ωB97M-V//ωB97X-D3(BJ) gives gaseous Et2O (name: diethyl ether) an energy of the optimised cation relative to the vertically ionised molecule of -0.21 eV.